Calculated properties

Within PBEsol at r2SCAN's lattice, silicon replacing gallium neighboring zinc replacing gallium (Si_Ga–Zn_Ga) in CuAu-I ordered In0.5Ga0.5As (In and Ga in alternate (001) planes (the real alloy is mostly random), charge 0, Cs symmetry, local vibrational mode: the highest of 3) is found to have a harmonic vibrational frequency (64-site supercell, single k-point) of 364 cm-1.
Within r2SCAN ΔSCF, an O atom (neighbours Zn at 1.94 Å (which has 3 O), Zn at 1.96 Å (4 O), Zn at 2.01 Å (4 O), Zn at 2.03 Å (4 O); 2.75 Å from the defect) at an O vacancy holding one H (charge -1; as H on metal; the missing O was bonded to 5 Zn; nearest metals Zn at 2.0 Å, Zn at 2.0 Å, Zn at 2.2 Å, Zn at 2.4 Å and Zn at 2.5 Å) in non-crystalline Ga-Zn oxide of metal composition Ga:Zn = 1:5 (remark: not checked against measurements; a learned potential made the glass; it may ionize in a larger cell; metals trap two of the electrons, and in HSE06 such forms are almost never as stable as charge +1; without the cell's charged background, about 0.2 eV higher per unit of positive charge) is found to have an EB(O 1s) − ⟨EB(O 1s, defect-free film)⟩ of -0.08 eV.
Within HSE, Ba on Hf's site next to Sn on Hf's site in monoclinic HfO2 [P21/c] (charge -1, spin 1/2, about C1 symmetry, nucleus: O with 3 Hf at 2.05 to 2.11 Å, 2.61 Å from the atom with the most spin) is found to have a p-orbital spin population in the atom's PAW sphere of 0.022 electrons.
PdSi [Pnma] (MnP-type cell with c > a > b, [100] shear loading on (010), otherwise stress-free) was studied in r²SCAN, where its small-strain shear modulus equals 82 GPa.
HCOOH* dissociation to COOH* + H* on CH2CHCH2/Rh(211) with 2.8 CH2CHCH2 species/nm² (lateral cell area: 1.07 nm²) was studied in harmonic transition-state theory on optB88-vdW//rev-vdW-DF2 (remark: the same calculation in rev-vdW-DF2 missed its lab check on clean surfaces' barriers; the layer rearranges into a higher form than its reference, and a lower one may exist), where its log10 of the forward rate coefficient in s⁻¹ at 200 °C equals 9.5, its log10 of the forward rate coefficient in s⁻¹ at 300 °C equals 10.0, its log10 of the forward rate coefficient in s⁻¹ at 400 °C equals 10.4 and its log10 of the reverse rate constant in s⁻¹ at 300 °C, per site at unit coverages equals 5.1.
titanium interstitial in amorphous HfO2 (q = +3, midgap Fermi level, mean over the most stable site in each supercell) was studied in r²SCAN (remark: not checked against measurements; a learned potential made the glass; the glass settled further in some cells), where its insertion energy relative to bulk Ti equals -2.72 eV and its solution energy relative to an isolated Ti atom equals -7.37 eV.
Within LAK on r2SCAN geometries, a Ga atom (bonded to 4 O; 2.97 Å from the defect) at an O vacancy with one H 4.0 Å away (charge +1; as H on metal; the missing O was bonded to 3 Ga; the metals nearest to the vacant site are Ga at 1.7 Å, Ga at 2.1 Å, Ga at 2.4 Å, Ga at 3.0 Å and Ga at 3.4 Å) in non-crystalline Ga-Zn oxide of metal composition Ga:Zn = 5:1 (remark: such values missed their lab check; a learned potential made the glass; includes a lasting rearrangement of the glass) is found to have a ⁷¹Ga C_Q of 40.8 MHz.
Interstitial Rh in beta-Si3N4 [P63/m] (charge +2, spin 1/2, about Ci symmetry, nucleus: Si with 4 N at 1.70 to 1.78 Å, 2.84 Å from the atom with the most spin, mean of 2 alike) was studied in DD-PBE0 on HSE06 geometries, where its site spin magnetisation (Voronoi-cell integration) equals -0.001 electrons.
Within HSE06-D3(BJ)//r2SCAN+rVV10, the etch step (*O)2(*S)SiF + HF(g) + NH3(g) → (*O)(*S)SiF2 + *OH + NH3(g) (HF breaking the Si-O back bond, with NH3 as the proton's relay; S in place of one of the site's O neighbours) on α-cristobalite SiO2(101) with 4.9 single silanols per nm² (1.63 nm² cell) (remark: not checked against measurements; the product is barely a minimum) is found to have a reaction energy to the adsorbed products, referenced to the separated reactants, excluding desorption of -0.37 eV.
Within r²SCAN, phosphorus replacing oxygen (P_O) in monoclinic Ga2O3 (O site with Ga coordination number 3 and average bond distance 1.91 Å, supercell moment 0 μB for charge +1, 1 μB for charge 0, metastable atomic arrangement for charge +1) (remark: a lower electronic state was found; one charge is never the lowest (negative U); the host also self-traps holes; such energies were too low in their lab check) is found to have a vertical emission energy for radiative hole capture at charge state 0 of 0.18 eV.
Within r2SCAN molecular dynamics, the recoil ejection of Mo from the surface of initially clean Mo(100) surface with S at a coverage of 7.6 × 10¹⁴ cm⁻² (Mo given 8.432 eV along the outward surface normal, 9 Mo-Mo and 4 Mo-S bonds to the rest of the surface, Δz = 1.25 Å below the highest atom, 0.79 nm² cell, 0 K, single run) is found to have a potential energy change at 135.08 fs of 6.41 eV, a potential energy change at 177.55 fs of 6.92 eV and a potential energy change at 237 fs of 7.41 eV.
crystalline germanium (Fd-3m) with 3.4×10²⁰ cm⁻³ of magnesium impurities occupying 0.781% of the lattice sites (neutral dopants on a regular lattice, r2SCAN cell of the dopant-free crystal, SOC off, L valley used for the CBM) was studied in LAK on r2SCAN geometries (remark: not checked against measurements), where its ΔEC on doping, lowest sublevel of the split edge equals 0.025 eV, its spectral weight of the lowest CBM-derived level equals 84 %, its shift of the second-lowest split CBM level upon doping equals 0.128 eV and its spectral weight of the second-lowest CBM-derived level equals 12 %.
the reaction TiCp2* → Ti(Cp)* + (Cp)* on Si-terminated TiSi(210) (axes b < c < a) was studied in harmonic transition-state theory on optB88-vdW//rev-vdW-DF2 (remark: the same calculation in rev-vdW-DF2 missed its lab check on barriers; DFT didn't follow the whole path), where its log10 of the reverse rate constant in s⁻¹ at 300 °C, per site at unit coverages equals 4.8.
The reaction RuO4 → RuO3* + O* (dissociative adsorption) on adsorbate-free Al(111) (lateral cell area of 1.10 nm²) was studied in RPBE//r2SCAN+rVV10 (remark: r2SCAN+rVV10 missed its lab check on barriers; a higher saddle may lie on the way; a lower path may exist; other bonds change too; the saddle covers only a later part of the step; the saddle covers only part of the step), where its barrier for the reverse reaction equals 1.50 eV.
Within BEEF-vdW on rescaled rev-vdW-DF2 geometries, inward diffusion of N at the Sc-terminated ScSi(010) surface (axes c < a < b, the most weakly bound atom of an adsorbed layer of 5.2 N atoms/nm² (3 per cell), with the others left on the surface, from its most stable site on the surface to that up to 2.15 Å deep) (remark: not checked against measurements; a lower route may have been missed) is found to have a ZPE-uncorrected overall barrier of 0.68 eV.
CoFe [Pm-3m] (tensile axis ∥ [110], all other σij = 0) was studied in GGA-PBEsol (remark: past the first instability in PBEsol), where its minimum eigenvalue of the acoustic tensor at 15% tensile strain equals -8.2 GPa and its minimum eigenvalue of the acoustic tensor at 22.5% tensile strain equals -37.5 GPa.
Within rev-vdW-DF2, adsorbed CH3NCH2 on Al-terminated NiAl(100) (remark: this method missed its lab check on binding energies) is found to have an adsorption free energy in the harmonic approximation at 200 °C and 10 Pa of -1.33 eV, an adsorption free energy in the harmonic approximation at 300 °C and 10 Pa of -1.05 eV and an adsorption free energy in the harmonic approximation at 400 °C and 10 Pa of -0.77 eV.
Within PBEsol ΔSCF on r2SCAN+rVV10 geometries, a surface Ta atom (bonded to 10 Ta, and to 2 C and W of the adsorbate; level with the adsorbate-free surface's top heavy atom; one of 2 alike) beside the adsorbed product of the step W(CO)5* → W(CO)4* + CO* (earlier: W(CO)6 dissociates at its bond to CO) on bare Ta(110) (coverage 0.81 per nm²) (remark: its lab check passed, but had no case like this; the product may have lower forms) is found to have an EB(Ta 4f7/2) (EF = 0, calibrated to one experimental line) of 21.97 eV and a Ta 4f7/2 CLS relative to the substrate component of 0.41 eV.
the gas-phase abstraction Ni(Me-amd)2 + CH3 → Ni(CH3NC(CH3)NCH2)(Me-amd) + CH4 (Me-amd: N,N'-dimethylacetamidinate) was studied in r2SCAN-D4//ωB97X-D3(BJ) (remark: the same calculation in ωB97M-V missed its lab check on transition metals' reaction enthalpies; spin-contaminated), where its enthalpy of reaction at 298 K equals -87.7 kJ mol⁻¹.
Within RPBE//rev-vdW-DF2, HCOOH* dissociation to CHOH* + O* on CH2CHCH2/Ir(111) with 2.9 CH2CHCH2 species/nm² (lateral cell area: 1.03 nm²) (remark: the reactant is unbound in this method, so this means little) is found to have an activation energy from the adsorbed reactant of 1.30 eV.
a Ge vacancy near the interface of SiO2 on Si0.75Ge0.25(110) strained to Si (6.8 Å into the Si0.75Ge0.25 from interface 1, at a site bonded to 1 Ge + 3 Si, Fermi level at the VBM of Si0.75Ge0.25, against Ge) was studied in HISS (remark: one site in one model; a nearby site is lower; a lower state of another sort isn't counted; not converged with the cell's size; not checked against measurements), where its formation energy of the +1 charge state equals 4.33 eV.
The reaction O-SiH(NMe2)2* + H2O → O-SiH(NMe2)(OH)* + HNMe2 (co-reactant's ligand exchange; following O-H* + SiH(NMe2)3 → O-SiH(NMe2)2* + HNMe2; the grafted Si is bonded to one O of the surface) on a-InGaZnO4 (6.9 OH/nm²) (lateral cell size 1.16 nm²) was studied in r2SCAN+rVV10 (remark: one patch of a glass that a learned potential made), where its slab HOMO energy vs. vacuum before reaction equals -5.55 eV, its slab LUMO energy relative to vacuum before the reaction step equals -3.71 eV, its top of the slab's occupied states referenced to vacuum after the step once any gaseous product has left equals -5.57 eV and its slab LUMO energy relative to vacuum after the reaction step (any gaseous product removed) equals -3.78 eV.
An O atom (neighbours Ga at 1.81 Å (which has 4 O), Zn at 1.92 Å (4 O), Ga at 1.97 Å (3 O); 3.49 Å from the defect) at an O vacancy with one H 3.1 Å away (charge -1; as H on metal; the missing O was bonded to 3 Ga; the metals nearest to the vacant site are Ga at 1.6 Å, Ga at 2.3 Å, Ga at 2.6 Å, Ga at 3.0 Å and Zn at 3.2 Å) in amorphous In-Ga-Zn-O (In:Ga:Zn = 1:4:1) was studied in HSE06 ΔSCF on r2SCAN geometries (remark: not checked against measurements; a learned potential made the glass; it may ionize in a larger cell; metals trap two of the electrons, and in HSE06 such forms are almost never as stable as charge +1; includes a lasting rearrangement of the glass; without the cell's charged background, about 0.2 eV higher per unit of positive charge), where its EB(O 1s) − ⟨EB(O 1s, defect-free film)⟩ equals -0.36 eV.
Within r²SCAN, hydrogen at an interstitial site (H_i) in ZnSe (charge +1, atom: Zn with 3 Se at 2.37 Å, 2.1 Å from the defect) is found to have a QTAIM atomic charge of Zn in the ground state of 0.76 e and a Zn Bader charge variation ΔQ with respect to the perfect lattice of -0.04 e.